Simulation summary

| Compound | Symmetry | Theory | Lowest q = 0 optical phonon frequency ν_opt (minus sign if imaginary) [cm⁻¹] |
|---|---|---|---|
| monoclinic BaSnBiTaO6 | Cm | r2SCAN | 72.60 |